Computed values

r2SCAN+rVV10 predicts that a 4-atom Ru cluster on α-cristobalite SiO2(101) at 4.9 Cl nm⁻² (most favorable stacked or standing-up configuration) (remark: may include a change of the surface itself) has a shortest Ru-Ru distance within the cluster of 2.28 Å, a shortest distance to a surface O atom of 2.29 Å, a net Bader charge on the cluster of 0.34 e, a net Hirshfeld spin moment on the cluster of 5.9 μB and an adhesion energy against the free cluster frozen in this shape (positive if bound) of 2.15 eV.
r2SCAN+rVV10 predicts that a 6-atom Ru nucleus on F-covered α-Al2O3(0001) with an areal density of 15.3 bridging F atoms per nm² (most favorable stacked or standing-up configuration) has a shortest Ru-Ru distance within the cluster of 2.22 Å, a shortest distance to a surface F atom of 2.60 Å, a net Bader charge on the cluster of 0.08 e, a net Hirshfeld spin moment on the cluster of 4.1 μB and an adhesion energy against the free cluster frozen in this shape (positive if bound) of 0.77 eV.